When Ni2PdGe [I4/mcm] is calculated with DFT (r2SCAN), the net magnetic moment μ is 0.0 Bohr magnetons per atom. We ran DFT (r2SCAN) on Hg3(SCN)Cl2 [I4/mmm] and found that its net magnetic moment μ is 0.0 Bohr magnetons per atom. We ran DFT (r2SCAN) on NbLi7O4F4 [Fmm2] and found that its D_calc is 3.44 g/cm³, its energy relative to competing phases is 29 meV atom⁻¹ and its cohesive energy (E_coh) is 4.89 eV/atom. When Mo2TaC [I4/mmm] is calculated with DFT (r2SCAN), the root-mean-square band velocity at E_F is 8.22 10⁵ m/s.